Calculated properties

compound  space group  system  theory  isomer shift against EuF3 (Eu) [mm/s]  quadrupole coupling (Eu) [mm/s]
RaEuHfSnO6  F-43m, cubic  151Eu Mössbauer parameters  r2SCAN  -15.5  0.00